DFT results

La2I3 (space group C2/m) by DFT-HSE06 => Eg^HSE06 0.50 eV
CsNa(ClO₄)₂ (space group R3m) by DFT-HSE06 => calculated band gap 7.48 eV
Cs3K3As2 (space group P3m1) by DFT-PBE => volume per atom 44.5 Å³/atom
NaLiTa₂O₆ (space group I4/mmm) by DFT-r2SCAN => ρ 7.19 g/cm³, cohesive energy 6.45 eV/atom